Computed values

Calculations on an unsupported (110) slab of rutile SnO$_{2}$ (space group P42/mnm) containing 6 cation layers (2×1, bare, 2 In for Sn and 1 O vacancy per cell (43 Å²), dopants in the cation layer just beneath the outermost one) with r2SCAN+rVV10 (remark: this method missed its lab check) yield an E(In at site) − E(In at mid-film), negative if favorable of -0.095 eV per In.